Simulation summary

[PBEsol+DMFT at 600 K, paramagnetic] BiFe2O5 [Pbam], double counting: following, bands: pbesol, kelvin: 600: gap of the paramagnet by DMFT = 0.2 eV, paramagnet's largest lasting local moment along one axis by DMFT = 4.62 μB, largest instantaneous local moment along one axis by DMFT = 4.66 μB
[PBEsol+DMFT at 600 K, paramagnetic] FeSiO4 [C2/c], double counting: following, bands: pbesol, kelvin: 600: gap of the paramagnet by DMFT = 1.1 eV, paramagnet's largest lasting local moment along one axis by DMFT = 3.87 μB, largest instantaneous local moment along one axis by DMFT = 3.98 μB